Calculations on MgTi3O6 [R-3] with SevenNet-l3i5 (machine-learned potential) yield a lowest optical phonon at the zone centre (negative if imaginary) of 159.3 cm⁻¹.

With EAM (force field), we obtain for CoPdNi2 [P-6m2] a lowest optical phonon at the zone centre (negative if imaginary) of 69.10 cm⁻¹.

Calculations on Ta4WC5 [C2/m] with DFT (PBEsol) yield a lowest optical phonon at the zone centre (negative if imaginary) of 65.51 cm⁻¹.

With DFT (PBEsol), we obtain for Pt4GaSn [P4/mmm] a lowest optical phonon at the zone centre (negative if imaginary) of 77.42 cm⁻¹.

Calculations on FeCo3Ni3 [R3m] with DFT (PBEsol) yield a lowest optical phonon at the zone centre (negative if imaginary) of 59.07 cm⁻¹.

Calculations on Nb2Sn3S10 [C2/m] with rVV10 yield a lowest optical phonon at the zone centre (negative if imaginary) of -89.46 cm⁻¹.

With DFT (PBEsol), we obtain for AuAgIn4 [P4/mmm] a lowest optical phonon at the zone centre (negative if imaginary) of 53.96 cm⁻¹.

With DFT (PBEsol), we obtain for Co2SnGe [P2_1/c] a lowest optical phonon at the zone centre (negative if imaginary) of 90.62 cm⁻¹.